{"formula": "ordered Rb0.5Na0.5HgBr3(11-20) surface", "sg": "R-3, #148", "case": "t_film = 7.1 Å", "xc": "PBEsol+D3", "remark": "doubtful: the cells may differ in a second way, such as a distortion that only some of them made, so their differences needn't come from the stated change", "calculated smallest valence-to-conduction band gap at the same k-point [eV]": 2.574}
{"formula": "Au4CuInSn6", "sg": "R3, #146", "case": "neutral Sn vacancy defect (VSn) (site 1 of 2), 24-atom supercell", "xc": "r2SCAN", "mean radial displacement of the defect's first coordination shell (positive outward) [Å]": -0.488, "largest host-atom relaxation distance [Å]": 2.775}
{"formula": "Ag3Cu4", "sg": "Cm, #8", "xc": "PET-OMAD-S (machine-learned potential)", "remark": "without LO-TO splitting", "highest optical phonon frequency at Γ [1/cm]": 232}
{"formula": "CaLaSe2", "sg": "I4_1/amd, #141", "xc": "PET-OMAD-S (machine-learned potential)", "isotropic shear modulus μ (Hill approximation) [GPa]": 26.32, "VRH-averaged elastic modulus E [GPa]": 68.39, "single-crystal elastic constant C11 [GPa]": 139.7, "single-crystal elastic constant C12 [GPa]": 17.58, "single-crystal elastic constant C13 [GPa]": 14.09, "single-crystal elastic constant C33 [GPa]": 140.3}
{"formula": "4Hb-tantalum disulphide", "case": "nanosheet, 2 ML", "xc": "r2SCAN+D3(BJ)", "mean NN distance [Å]": 2.466, "height difference Δz between the highest and lowest atoms [Å]": 9.019, "mean spacing of neighbouring layers [Å]": 5.947}
{"formula": "ordered Y3Sc0.5Ga0.5N4", "sg": "R-3m, #166", "case": "S substitutional on N (SN) (site 2 of 4), 1 of 24 replaced", "xc": "r2SCAN", "unit-cell edge length a [Å]": 3.410, "lattice constant c [Å]": 65.87, "avg. dopant–NN distance (6 neighbors) [Å]": 2.609, "relative change in mean atomic volume [%]": 1.817}
{"formula": "Pt9Zn2Sn", "sg": "P4/mmm, #123", "case": "Ni substitutional on Pt (NiPt) (site 1 of 4), 1 of 18 replaced", "xc": "r2SCAN", "substitution energy [eV]": 0.24}
{"formula": "MgYNi2Si2(10-10) surface", "sg": "P-3m1, #164", "case": "t_film = 7.0 Å", "xc": "r2SCAN+rVV10", "electron work function [eV]": 4.74}
{"formula": "Ga2PBi", "sg": "I-42d, #122", "case": "neutral P-on-Bi antisite defect (PBi), 32-atom cell, μi = μi(pure element)", "xc": "WC", "remark": "doubtful: it includes the strain energy of another functional's geometry", "energy of formation [eV]": -0.54}
{"formula": "LiSrBi(100) surface", "sg": "P4/nmm, #129", "case": "t_film = 4.8 Å", "xc": "r2SCAN", "ionization energy [eV]": 3.05}
{"formula": "Ta3WCr8", "sg": "P3m1", "case": "V substituting for Cr (site 2 of 4), 1 in 24", "xc": "HSE06", "density of states within about 0.4 eV of the Fermi energy [states/eV per atom]": 0.638}
{"formula": "AlP3", "case": "slab cut parallel to the (10-11) plane, thickness ≈ 10 Å", "xc": "HSE06", "calculated smallest valence-to-conduction band gap at the same k-point [eV]": 1.460}
{"formula": "MnPd8", "sg": "I4/mmm, #139", "xc": "PBEsol", "atomic volume [Å³ per atom]": 14.4}
{"formula": "La2Rh3Ge", "sg": "R-3m, #166", "case": "neutral La-on-Rh antisite defect (LaRh), 24-atom cell, μi = μi(pure element)", "xc": "PBEsol", "energy of formation [eV]": 2.98}
{"formula": "BaSr2Zn", "sg": "C2/m, #12", "case": "neutral Ba vacancy defect (VBa), 32-atom supercell", "xc": "PBEsol", "density of states within about 0.4 eV of the Fermi energy [states/eV per atom]": 1.040}
{"formula": "Sr2ScRuO6", "sg": "C2/m, #12", "case": "neutral Sc-on-Sr antisite defect (ScSr), 30-atom supercell", "xc": "r2SCAN", "remark": "not the ground state", "mean radial displacement of the defect's first coordination shell (positive outward) [Å]": -0.065, "largest host-atom relaxation distance [Å]": 0.479}